Simulation summary

sulfur substituted for aluminum at the (112)[1-10] symmetrical tilt grain boundary in theta-CuAl2, substituting for Al 1.2 Å from the boundary plane, one solute atom per 0.83 nm² / r²SCAN (remark: not checked against measurements) / segregation energy from a substitutional site in bulk CuAl2 (negative if bound) -0.25 eV